At the optPBE-vdW level, a (110)-oriented film of LaCu₂SnSb (thickness ≈ 9 Å, indexed as {100} in the underlying tetragonal cell, Zn substituted for the outermost Cu) shows a work function of 3.96 eV. At the PBEsol+DMFT level, a (001)-oriented film of Rh₂Ni₃ (~13 Å thick ({110} of the parent cubic lattice)) shows a largest lasting moment of a d shell in the paramagnet of 0.510 μB, a largest instantaneous moment of a d shell of 1.256 μB and a mass enhancement of the quasiparticles of 1.824.